Calculated properties

| Compound | Symmetry | Functional | Result |
|---|---|---|---|
| Au2Gd | I4/mmm, #139 | r²SCAN | density 14.26 g/cc; decomposition energy ΔEd (compound minus competing phases) -64 meV atom⁻¹; cohesive energy 4.45 eV per atom; DOS(EF) 0.41 per eV per atom |
| SnBeP2 | I-42d, #122 | r²SCAN | density 3.96 g/cc; cohesive energy 3.75 eV per atom |
| AgY2S | Cmcm, #63 | r2SCAN+rVV10 | density 5.79 g/cc; decomposition energy ΔEd (compound minus competing phases) 6 meV atom⁻¹; cohesive energy 5.04 eV per atom; DOS(EF) 0.49 per eV per atom |
| MgCa3Te4 | Cmmm, #65 | r²SCAN | density 4.39 g/cc; decomposition energy ΔEd (compound minus competing phases) 39 meV atom⁻¹; cohesive energy 3.80 eV per atom |
| VNi2Te3 | P2_1/m, #11 | r2SCAN+rVV10 | density 6.92 g/cc; decomposition energy ΔEd (compound minus competing phases) 2 meV atom⁻¹; cohesive energy 4.03 eV per atom; DOS(EF) 0.41 per eV per atom |
| W5VY36O72 | P-1, #2 | r²SCAN | density 5.77 g/cc; decomposition energy ΔEd (compound minus competing phases) 18 meV atom⁻¹; cohesive energy 7.09 eV per atom; DOS(EF) 0.21 per eV per atom |
| TiMoAl6 | P4/mmm | GGA-PBEsol | density 4.21 g/cc; decomposition energy ΔEd (compound minus competing phases) 4 meV atom⁻¹; DOS(EF) 0.35 per eV per atom |
| InHg2CuS4 | Pmn2_1, #31 | r²SCAN | density 6.26 g/cc; decomposition energy ΔEd (compound minus competing phases) 16 meV atom⁻¹; cohesive energy 2.79 eV per atom |
| Rh15MnCo8S32 | R-3m, #166 | r²SCAN | density 5.42 g/cc; decomposition energy ΔEd (compound minus competing phases) 6 meV atom⁻¹; cohesive energy 4.50 eV per atom |
| Hf5Si4 | P4_12_12, #92 | GGA-PBEsol | density 10.68 g/cc; decomposition energy ΔEd (compound minus competing phases) 7 meV atom⁻¹; DOS(EF) 0.54 per eV per atom |
| BiLaSr2O6 | P2_1/c, #14 | r²SCAN | density 6.47 g/cc; decomposition energy ΔEd (compound minus competing phases) -16 meV atom⁻¹; cohesive energy 5.28 eV per atom |
| BaSr23Ca8O32 | P4/mmm | r2SCAN0 | density 4.74 g/cc; decomposition energy ΔEd (compound minus competing phases) 45 meV atom⁻¹ |
| HfEr3N4 | Cmmm, #65 | r²SCAN | density 11.57 g/cc; decomposition energy ΔEd (compound minus competing phases) 4 meV atom⁻¹; DOS(EF) 0.13 per eV per atom |
| Ga2Ru | Fddd, #70 | r²SCAN | density 9.51 g/cc; decomposition energy ΔEd (compound minus competing phases) -66 meV atom⁻¹; cohesive energy 4.43 eV per atom |
| InAuBa3 | Fmmm, #69 | r²SCAN | density 6.28 g/cc; decomposition energy ΔEd (compound minus competing phases) 7 meV atom⁻¹; cohesive energy 2.96 eV per atom; DOS(EF) 0.72 per eV per atom |
| Cu2Ti4O | Fd-3m, #227 | r²SCAN | density 6.02 g/cc; decomposition energy ΔEd (compound minus competing phases) -37 meV atom⁻¹; cohesive energy 5.17 eV per atom; DOS(EF) 0.57 per eV per atom |
| Au5Ca3 | P-62m, #189 | r²SCAN | density 10.08 g/cc; decomposition energy ΔEd (compound minus competing phases) -10 meV atom⁻¹; cohesive energy 3.72 eV per atom; DOS(EF) 0.30 per eV per atom |
| Nb2HgPb3O9 | Cm, #8 | r²SCAN | density 8.55 g/cc; cohesive energy 5.07 eV per atom |
| Ag2Br3 | R-3c, #167 | r²SCAN | density 5.71 g/cc; decomposition energy ΔEd (compound minus competing phases) 19 meV atom⁻¹; cohesive energy 2.32 eV per atom; DOS(EF) 0.92 per eV per atom |
| Sc2(CN2)3 | R-3c | r²SCAN | density 2.35 g/cc; decomposition energy ΔEd (compound minus competing phases) -67 meV atom⁻¹; cohesive energy 6.28 eV per atom |
| Al4Mn3 | I4/mmm, #139 | revTPSS | density 5.19 g/cc; DOS(EF) 0.59 per eV per atom |
| Mg3NaKO4 | Cm, #8 | r²SCAN | density 2.71 g/cc; decomposition energy ΔEd (compound minus competing phases) 57 meV atom⁻¹; cohesive energy 4.40 eV per atom |
| GaMg6NaO8 | P4/mmm, #123 | r²SCAN | density 3.99 g/cc; decomposition energy ΔEd (compound minus competing phases) 85 meV atom⁻¹; cohesive energy 4.97 eV per atom |
| Cr2Ru | Fd-3m | r²SCAN | density 9.40 g/cc; decomposition energy ΔEd (compound minus competing phases) 218 meV atom⁻¹; cohesive energy 4.21 eV per atom; DOS(EF) 0.77 per eV per atom |